We ran DD-PBE0 on HSE06 geometries on the In_{Ga}–Vac_{Ga} center in wurtzite gallium nitride [P6₃mc] (charge 0, spin 3/2, about Cs symmetry, nucleus: Ga with 4 N at 1.93 to 1.94 Å, 3.91 Å from the atom with the most spin, mean of 2 alike) (remark: the isotropic part lacks core polarization) and found that its ⁶⁹Ga isotropic hyperfine coupling is -30.2 MHz and its ⁶⁹Ga anisotropic hyperfine parameter b (A∥ = a + 2b) is 1.25 MHz.